First-principles data

Compound, Space group, Functional, Remark, Highest-frequency Γ mode without LO–TO splitting [cm⁻¹]
Al₃W₂Mo, P2/m, PET-OMat-S (machine-learned potential), without LO-TO splitting, 366